Compound & System & Functional & Remark & lg of the lowest-barrier migration-hop rate of the surplus oxide ion in s⁻¹, charge -2, at 100 °C & lg of the lowest-barrier migration-hop rate of the surplus oxide ion in s⁻¹, charge -2, at 250 °C & lg of the lowest-barrier migration-hop rate of the surplus oxide ion in s⁻¹, charge -2, at 400 °C \\
\hline
interstitial O in amorphous In-Zn oxide (In:Zn = 1:2) & mean over sites & DD-PBE0 + transition-state theory with r2SCAN prefactors & a learned potential made the glass; not checked against measurements; it may sooner change its charge at some sites; a lower hop is often missed & 2.4 & 5.5 & 7.2 \\